Simulation summary

Within r²SCAN+rVV10, Nb2MoSe2Te4 in P3m1 is found to have a DOS within ~0.4 eV of EF of 0.584 states/eV per atom.